* CuAlTe2 [Pm], sheet, 1 layer: DFT (LDA) calculated minimum direct band gap 1.137 eV [observed: bulk CuAlTe2 (chalcopyrite, I-42d): band gap = 2.06 eV (300 K)]